We ran DFT-r2SCAN on Mg3Rh2PtZn3 (P-62m) and found that its ratio of absorption cross-section to particle volume for a small sphere suspended in water at wavelengths of 400 to 700 nm is 19 μm²/μm³ and its ratio of absorption cross-section to particle volume for a small sphere suspended in water at wavelengths of 700 to 1350 nm is 5.6 μm²/μm³.
When Ca2CuAl7 (P-4m2) is calculated with DFT-r2SCAN, the bulk modulus K is 65 GPa.
We ran DFT-HSE06 on the rubidium strontium manganese fluoride Rb3SrMn2F9 (P-3m1) and found that its calculated minimum direct band gap is 5.15 eV.
When W3Cr13 (Amm2) is calculated with DFT-r2SCAN, the electronic DOS at the Fermi energy is 0.16 per eV per atom.